First-principles data

Q: What does transition-state theory on HSE06-D3(BJ)//r2SCAN+rVV10 with a CCSD(T) cluster correction give for the etch step (*Si)SiH(OH)2 + HF(g) → *SiH + SiHF(OH)2(g) (HF breaking the last Si-Si back bond) on Si(111) surface with each topmost Si atom bonded to one H atom (computational cell spanning 1.15 nm² in the surface plane) (remark: r2SCAN+rVV10 missed its lab check on barriers)?
A: The log10 reaction rate (s⁻¹ per free site, from gas, 1 Torr, 25 °C) is -21.0, the log10 reaction rate (s⁻¹ per free site, from gas, 1 Torr, 250 °C) is -11.0, the log10 reaction rate (s⁻¹ per free site, from gas, 1 Torr, 600 °C) is -5.6, the log₁₀[k(25 °C)/s⁻¹] for reaction from the adsorbed complex is -16.5, the log₁₀[k(250 °C)/s⁻¹] for reaction from the adsorbed complex is -4.1 and the log₁₀[k(600 °C)/s⁻¹] for reaction from the adsorbed complex is 2.5.

Q: What does transition-state theory on rev-vdW-DF2//r2SCAN+rVV10 give for the etch step (*CH2)(*O)2SiF + HF(g) → (*CH2)(*O)SiF2 + *OH (HF breaking the Si-O back bond; CH2 in place of one of the site's O neighbours) on α-cristobalite SiO2(101) with 4.9 single silanols per nm² (1.63 nm² cell) (remark: r2SCAN+rVV10 missed its lab check on barriers)?
A: The log10 reaction rate (s⁻¹ per free site, from gas, 1 Torr, 250 °C) is -6.5, the log10 reaction rate (s⁻¹ per free site, from gas, 1 Torr, 600 °C) is -2.9, the log₁₀[k(25 °C)/s⁻¹] for reaction from the adsorbed complex is -13.4, the log₁₀[k(250 °C)/s⁻¹] for reaction from the adsorbed complex is -2.2 and the log₁₀[k(600 °C)/s⁻¹] for reaction from the adsorbed complex is 3.7.

Q: What does transition-state theory on r2SCAN+rVV10 give for the reaction SiH3Cl(g) → SiH3* + Cl* (dissociative adsorption) at neighbouring atoms of two dimers in one row (bare Ge and bare Ge) on otherwise H-covered Si(001)-2×1 (2.36 nm² cell) (remark: this method missed its lab check on barriers)?
A: The base-10 logarithm of the per-site rate (s⁻¹, per free site) of barrier crossing from the gas at 1 Torr and 400 °C is 3.2, the base-10 logarithm of the per-site rate (s⁻¹, per free site) of barrier crossing from the gas at 1 Torr and 600 °C is 3.0, the base-10 logarithm of the per-site rate (s⁻¹, per free site) of barrier crossing from the gas at 1 Torr and 800 °C is 2.9, the base-10 logarithm of the per-site rate (s⁻¹, per free site) of barrier crossing from the gas at 1 Torr and 1000 °C is 2.8, the lg(k/s⁻¹), adsorbed state → TS, at 400 °C is 11.0 and the lg(k/s⁻¹), adsorbed state → TS, at 600 °C is 11.2.

Q: What does transition-state theory on HSE06-D3(BJ)//r2SCAN+rVV10 give for the reaction Si2H6(g) → Si2H5* + H* (dissociative adsorption) at the two atoms of one dimer (bare Si and bare Si) on clean Si(001)-2×1, with one C atom in the nearest like top site that isn't bonded to the site (2.36 nm² cell) (remark: r2SCAN+rVV10 missed its lab check on barriers)?
A: The base-10 logarithm of the per-site rate (s⁻¹, per free site) of barrier crossing from the gas at 1 Torr and 600 °C is 4.6, the base-10 logarithm of the per-site rate (s⁻¹, per free site) of barrier crossing from the gas at 1 Torr and 800 °C is 4.1, the base-10 logarithm of the per-site rate (s⁻¹, per free site) of barrier crossing from the gas at 1 Torr and 1000 °C is 3.8, the lg(k/s⁻¹), adsorbed state → TS, at 400 °C is 10.7, the lg(k/s⁻¹), adsorbed state → TS, at 600 °C is 11.0 and the lg(k/s⁻¹), adsorbed state → TS, at 800 °C is 11.2.